With BEEF-vdW, we obtain for Mg substituting for Zn (9-fold site) in Y3Zn4Al7 in C2/m (1 in 12) a DOS near E_F (about ±0.4 eV) of 0.364 states/eV per atom.

Calculations on the point defect Sr_K in KLaTa2O6 in Fm-3m, No. 225 (1 in 4) with mBEEF yield a DOS near E_F (about ±0.4 eV) of 0.301 states/eV per atom.

With DFT-r2SCAN, we obtain for a neutral Si-on-Cu antisite in TiCuGeSi in P4/nmm (32-atom cell) a DOS near E_F (about ±0.4 eV) of 0.289 states/eV per atom.

Calculations on the point defect H_i (q = 0) in Sc6Sn2O in P-3m1, No. 164 (27-atom cell) with DFT-HSE06 yield a DOS near E_F (about ±0.4 eV) of 0.779 states/eV per atom.

With WC, we obtain for ScPt2Si2 in P4/nmm a DOS near E_F (about ±0.4 eV) of 0.471 states/eV per atom.

With DFT-r2SCAN, we obtain for the point defect V_Ga (q = 0) in Ir2ZnGa in Fm-3m, No. 225 (32-atom cell) (remark: doubtful) a DOS near E_F (about ±0.4 eV) of 0.405 states/eV per atom.

Calculations on Sc3AsS2 in P-3m1 with SOGGA yield a DOS near E_F (about ±0.4 eV) of 0.410 states/eV per atom.

Calculations on the point defect Co_Ti (q = 0) in TiCoSi in P4/nmm, No. 129 (24-atom cell) with DFT-r2SCAN yield a DOS near E_F (about ±0.4 eV) of 0.597 states/eV per atom, an electron spin polarization in an energy window around E_F of -0.53 %, a total spin moment m_s of the cell of 2.762 μ_B and a maximum local spin moment of 1.844 μ_B.

Calculations on Ti2V2GeSi in P4mm, No. 99 with DFT (LDA) yield a DOS near E_F (about ±0.4 eV) of 0.606 states/eV per atom.

With DFT-HSE06, we obtain for a neutral Co vacancy in TaCoAl2 in P4/mmm (32-atom cell) a DOS near E_F (about ±0.4 eV) of 0.282 states/eV per atom.

Calculations on HfZr2NbTe8 in P-1, No. 2 with rVV10 yield a DOS near E_F (about ±0.4 eV) of 0.484 states/eV per atom.

Calculations on the point defect Mn_Ti in MoSi2-type Ti2Pd in I4/mmm, No. 139 (1 in 18) with DFT-HSE06 yield a DOS near E_F (about ±0.4 eV) of 0.520 states/eV per atom, an electron spin polarization in an energy window around E_F of 0.24 % and a maximum local spin moment of 4.290 μ_B.

Calculations on the point defect Ge_Ni in HfNi2Si2 in I4/mmm, No. 139 (1 in 10) with DFT-HSE06 yield a DOS near E_F (about ±0.4 eV) of 0.263 states/eV per atom.

Calculations on MgRh2Si in P4/mmm with DFT-PBEsol yield a DOS near E_F (about ±0.4 eV) of 0.341 states/eV per atom.

Calculations on molybdenum diphosphide in Cmc2_1, No. 36 with DFT (LDA) yield a DOS near E_F (about ±0.4 eV) of 0.188 states/eV per atom.

Calculations on the point defect Ca_Ba in MgZn2-type BaMg2 (1 in 12) with optB88-vdW yield a DOS near E_F (about ±0.4 eV) of 0.820 states/eV per atom.

Calculations on Hg substituting for Au (site 1 of 2) in La2Au3Ag in Fmmm (1 in 18) with DFT-r2SCAN yield a DOS near E_F (about ±0.4 eV) of 0.712 states/eV per atom.

With DFT-PBEsol, we obtain for the point defect Hf_Y (next to 3 Si and 3 Te) in Y8Si3PTe4 in R-3m, No. 166 (1 in 16) a DOS near E_F (about ±0.4 eV) of 0.263 states/eV per atom.

With DFT-r2SCAN, we obtain for the point defect Zr_Ta in Ta3W5 in Im-3m, No. 229 (1 in 12) a DOS near E_F (about ±0.4 eV) of 0.613 states/eV per atom.

Calculations on the point defect Si_i (q = 0) in WTi2SiC4 in Pm, No. 6 (32-atom cell) with DFT-PBEsol yield a DOS near E_F (about ±0.4 eV) of 0.392 states/eV per atom.

Calculations on the point defect V_Ag (q = 0) in Sr2AgZn in P4/mmm, No. 123 (32-atom cell) with N12 yield a DOS near E_F (about ±0.4 eV) of 0.742 states/eV per atom.

Calculations on Ir4W4PO19 in Cm, No. 8 with LAK yield a DOS near E_F (about ±0.4 eV) of 0.286 states/eV per atom.

With MS-B86bl, we obtain for IrPt3Sb8 in R-3 (remark: doubtful) a DOS near E_F (about ±0.4 eV) of 0.403 states/eV per atom.

Calculations on BaSrPt2Ga2 in P-3m1, No. 164 with DFT-PBEsol yield a DOS near E_F (about ±0.4 eV) of 0.637 states/eV per atom.

With DFT-r2SCAN, we obtain for the point defect N_i (q = 0) in Y4AsTe3 in Cmmm, No. 65 (32-atom cell) a DOS near E_F (about ±0.4 eV) of 0.374 states/eV per atom.

With r2SCAN+SOC, we obtain for β-zirconium monosilicide a DOS near E_F (about ±0.4 eV) of 0.319 states/eV per atom.

Calculations on SnSi3C in R3m, No. 160 with optB88-vdW yield a DOS near E_F (about ±0.4 eV) of 0.142 states/eV per atom.

With DFT-HSE06, we obtain for the point defect Ga_In in InAl2C in P6_3/mmc, No. 194 (1 in 8) a DOS near E_F (about ±0.4 eV) of 0.143 states/eV per atom.

With DFT-r2SCAN, we obtain for the point defect Cl_O in Sr2Ti2AsSbOF2 in I4mm, No. 107 (1 in 4) a DOS near E_F (about ±0.4 eV) of 0.382 states/eV per atom.

Calculations on Ge substituting for Si (next to 2 C) in Si4C in I41/amd (1 in 40) with GFN1-xTB (tight binding) yield a DOS near E_F (about ±0.4 eV) of 0.128 states/eV per atom.

Calculations on the point defect Se_Te in Sn4Sb3Te in Cmmm, No. 65 (1 in 4) with DFT-PBEsol yield a DOS near E_F (about ±0.4 eV) of 0.476 states/eV per atom.

With DFT-PBEsol, we obtain for In6HgTe4 in P-1, No. 2 a DOS near E_F (about ±0.4 eV) of 0.356 states/eV per atom, a G_Hill of 12.03 GPa, a modulus of elasticity (Hill average) of 32.47 GPa, a VRH Poisson's ratio of 0.349, a polycrystalline longitudinal sound velocity of 2.709 km s⁻¹ and a transverse elastic wave velocity in the polycrystal of 1.304 km s⁻¹.